Calculated properties

## Mg3ZnGe8 [R-3m]
MACE-MPA-0 (machine-learned potential) results
enthalpy of formation: 0.01 eV per atom

## Hf2Zr2Al3 [P6/mmm]
HSE06 hybrid DFT results
enthalpy of formation: -0.46 eV per atom

## BaSr3Pd [Pm-3m]
DFT-LDA results
enthalpy of formation: -0.26 eV per atom

## BaSr3H4As4 [Imm2]
DFT (PBEsol) results
enthalpy of formation: -0.65 eV per atom

## W3MoAl2C2 [P3m1]
optB88-vdW results
remark: doubtful: it includes the strain energy of another functional's geometry
enthalpy of formation: -0.06 eV per atom

## In3Al3Sb2As4 [P3m1]
PBEsol+D3(BJ)+SOC results
remark: doubtful: it includes the strain energy of another functional's geometry
enthalpy of formation: -0.12 eV per atom

## Pb4ZnS5 [I-4m2]
r2SCAN meta-GGA results
enthalpy of formation: -0.50 eV per atom

## NaNbO2 [R3m]
DFT (PBEsol) results
enthalpy of formation: -2.33 eV per atom

## Zr2PdH2 [I4/mmm]
vdW-DF2 results
enthalpy of formation: -0.52 eV per atom

## BaPd2Au [R-3m]
BEEF-vdW results
enthalpy of formation: -0.56 eV per atom

## TaVN2 [P31m]
DFT-LDA results
remark: doubtful: it includes the strain energy of another functional's geometry
enthalpy of formation: -1.69 eV per atom

## HfIr2Zn [Fm-3m]
DFT-LDA results
enthalpy of formation: -0.81 eV per atom

## Ge3C [R3m]
SCAN+rVV10 results
enthalpy of formation: 0.57 eV per atom

## MgZn3Se4 [P-43m]
DFT (PBEsol) results
enthalpy of formation: -0.79 eV per atom

## BaCaNi [P2_1/m]
PET-OMat-S (machine-learned potential) results
enthalpy of formation: -0.07 eV per atom

## Zr5In [Cmmm]
SOGGA11 results
enthalpy of formation: -0.16 eV per atom

## TlNaAg2Se2 [P-3m1]
WC results
enthalpy of formation: -0.40 eV per atom

## Mg4LaCd [P4/mmm]
AM05 results
enthalpy of formation: -0.08 eV per atom

## LaYMn2Co2P4 [C222]
DFT-LDA results
enthalpy of formation: -1.11 eV per atom

## RbKN2F [C2/m]
optPBE-vdW results
enthalpy of formation: -1.30 eV per atom

## W3Mo2Ru [P4/mmm]
PET-OMAD-S (machine-learned potential) results
enthalpy of formation: 0.10 eV per atom

## Ba2Bi2O2Te3 [C2/m]
r2SCAN meta-GGA results
enthalpy of formation: -1.56 eV per atom

## BaSrLaRuO6 [R3]
DFT-LDA results
remark: not the ground state
enthalpy of formation: -2.75 eV per atom

## Nb4N3 [Cmmm]
HSE06 hybrid DFT results
enthalpy of formation: -1.03 eV per atom